1. Ru_Al at the Σ5 (310)[001] STGB in L1₂ Al3Sc, one segregated atom for every 1.06 nm² of boundary: GGA-PBEsol (remark: not checked against measurements) segregation energy from a substitutional site in bulk Al3Sc (negative if bound) (most stable site) -1.51 eV